Computed values

We ran r2SCAN+rVV10 on ilmenite-type ZnGeO3 (space group R-3) and found that its net magnetic moment is 0.00 μB/atom.